Task: estimate the r²SCAN ΔSCF on r²SCAN+rVV10 geometries result for a surface Si atom (bonded to 3 Si, and to O of the adsorbate; level with the adsorbate-free surface's top heavy atom) beside reacted acetic acid (turned into C2H5O2 (with H from the slab, on Si)) on H–Si(111) (one Si–H bond per top-layer atom) (θ = 0.87 nm⁻²) (remark: other products may be lower).
Answer: EB(Si 2p3/2) (adsorbate-free surface E_vac = 0, calibrated to one experimental line) 104.77 eV, Si 2p3/2 core-level shift with respect to the substrate line 0.78 eV, Si 2p3/2 initial-state shift vs. the substrate line 0.44 eV and relaxation contribution to the Si 2p3/2 chemical shift with respect to the substrate peak 0.34 eV